DFT results

corundum-type dititanium trioxide (0001) (4.6 Å thick film) was studied in PBEsol, where its N(E) within ~0.2 eV of E_F equals 0.620 states/eV per atom.
HfMoN2 (11-20) (space group No. 187) (7.3 Å thick film) was studied in r2SCAN, where its N(E) within ~0.2 eV of E_F equals 0.553 states/eV per atom.
MnP-type platinum monogermanide was studied in PBE, where its N(E) within ~0.2 eV of E_F equals 0.248 states/eV per atom.
Ti2Cl3Br3 (space group R3) was studied in r2SCAN+rVV10 (remark: doubtful: the run may have ended in a false, metastable or unconverged electronic or spin state), where its N(E) within ~0.2 eV of E_F equals 0.762 states/eV per atom and its electron spin polarization in an energy window around E_F equals 100 %.